First-principles data

compound	symmetry	system	theory	remark	E_f [eV atom⁻¹]	lab value
ZrS5	Cmcm	-	r2SCAN meta-GGA	doubtful: it includes the strain energy of another functional's geometry	-0.79	-
D022-type trinickel aluminide	-	-	r2SCAN meta-GGA	-	-0.37	Ni3Al (L1_2, Pm-3m): formation enthalpy = -36.6 kcal/mol
Cd2PbSe2Te	P3m1	-	HSE06 hybrid DFT	doubtful: it includes the strain energy of another functional's geometry	-0.55	-
Cr7Se8	C2/m	-	r2SCAN meta-GGA	doubtful: it includes the strain energy of another functional's geometry	-0.69	-
ordered ZnP0.5Sb1.5	Cmc2_1	-	HSE06 hybrid DFT	doubtful: it includes the strain energy of another functional's geometry	0.02	-
Hf2SiGeO8	I-4m2	-	SevenNet-l3i5+D3(BJ) (machine-learned potential)	-	-2.96	-
Ti3B2O	C2/m	-	TM	doubtful: it includes the strain energy of another functional's geometry	-1.29	-
Hf10In6N	P-31m	-	r2SCAN meta-GGA	-	-0.43	-
RePt2SSe5	P3m1	-	r2SCAN+rVV10	doubtful	-0.31	-
GdCoPbSi2	Ama2	-	DFT (PBEsol)	-	-0.41	-
carbon diselenide	Pnma	-	HSE06 hybrid DFT	doubtful: it includes the strain energy of another functional's geometry	0.72	-
Cr6SnSi	P-3	-	DFT-LDA	doubtful: it includes the strain energy of another functional's geometry	-0.03	-
Cd3BeS2Te2	Pmm2	-	DFT (PBEsol)	-	-0.45	-
In2ScPd3	P4/mmm	-	HSE06 hybrid DFT	doubtful: it includes the strain energy of another functional's geometry	-0.87	-
Sc2MnIr2NiAl2	P-4m2	-	DFT-LDA	doubtful: it includes the strain energy of another functional's geometry	-0.70	-
KCu3S2	R-3m	-	vdW-DF-C09	-	-0.48	-
Ta4Ir5As5	I-4	-	r2SCAN meta-GGA	-	-0.55	-
La2Ga2In2O	I4/mmm	-	DFT (PBEsol)	-	-0.85	-
ErLi2Au3	P4/mmm	-	r2SCAN meta-GGA	not the ground state	-0.70	-
Zr6RuCd2	P-62m	-	SevenNet-l3i5 (machine-learned potential)	-	-0.19	-
AgBr4	C2/m	-	LAK	doubtful: it includes the strain energy of another functional's geometry	-0.32	-
Y3Sc3In2N8	P2/m	-	DFT-LDA	doubtful: it includes the strain energy of another functional's geometry	-1.82	-
Sn8GeC7	P-4	-	r2SCAN meta-GGA	-	0.84	-
Ru4SiGe	Pmc21	-	DFT (PBEsol)	-	-0.27	-
CaYSeS	P4mm	-	SevenNet-0 (machine-learned potential)	-	-1.94	-
Mn7Pb	Fm-3m	-	PET-OMat-S (machine-learned potential)	-	0.36	-
AuSn4	I41/a	-	HSE06 hybrid DFT	doubtful: it includes the strain energy of another functional's geometry	0.05	AuSn4 (η, Aea2): formation enthalpy = -38.7 kJ/mol (273 K)
ScZrNO2	I2_12_12_1	-	RPA@r2SCAN	-	-2.84	-
ordered Cd0.625Mg0.375S0.875Te0.125	Cm	-	DFT (PBEsol)	-	-0.86	-
Mg2LaBiO6	R3	R3 order with 62% unlike pairs	MACE-MPA-0 (machine-learned potential)	-	-2.35	-
Mn3Fe2IrSi6	C2/m	-	DFT (PBEsol)	-	-0.55	-
SnPtS4	P-4m2	-	PET-OMat-S (machine-learned potential)	-	-0.40	-